{"formula": "ordered HgSe0.75Te0.25", "sg": "P3m1", "xc": "DFT-PBEsol", "lowest optical phonon at the zone centre (negative if imaginary) [cm⁻¹]": 16.88}
{"formula": "Li6PBi", "sg": "P-6m2", "case": "ε_biax = -1.5% in the (0001) plane", "xc": "DFT-PBE", "lowest optical phonon at the zone centre (negative if imaginary) [cm⁻¹]": 81.05}
{"formula": "Co3PtSi4", "sg": "R3", "xc": "DFT-PBE", "lowest optical phonon at the zone centre (negative if imaginary) [cm⁻¹]": 114.6}
{"formula": "BAs", "case": "sheet", "xc": "DFT-PBEsol", "lowest optical phonon at the zone centre (negative if imaginary) [cm⁻¹]": 192.9}
{"formula": "TiHfSi", "sg": "P63/mmc", "xc": "DFT-PBEsol", "lowest optical phonon at the zone centre (negative if imaginary) [cm⁻¹]": 110.5}
{"formula": "marcasite-type iron diselenide", "sg": "Pnnm", "case": "+3% uniaxial strain parallel to [001]", "xc": "DFT (LDA)", "remark": "doubtful", "lowest optical phonon at the zone centre (negative if imaginary) [cm⁻¹]": 156.2}
{"formula": "Zn2Mg2SSe3", "sg": "P3m1", "case": "ε_biax = +1% in the (0001) plane", "xc": "DFT-PBEsol", "lowest optical phonon at the zone centre (negative if imaginary) [cm⁻¹]": 39.55, "mean electronic relative permittivity": 5.718, "long-wavelength refractive index (mean over directions)": 2.391}
{"formula": "NaSb", "sg": "P4/mmm", "case": "on the lattice of NaBi", "xc": "optB88-vdW", "lowest optical phonon at the zone centre (negative if imaginary) [cm⁻¹]": 101.4}